First-principles data

Formula, Space group, Functional, States at the Fermi level [per eV per atom]
NbPt2Cu, I4/mmm, r2SCAN, 0.41
Au5Ag2Sb, No. 65, r2SCAN, 0.29
Mg2BiO4, No. 227, r2SCAN, 0.046
CrMoHf, No. 74, r2SCAN, 0.56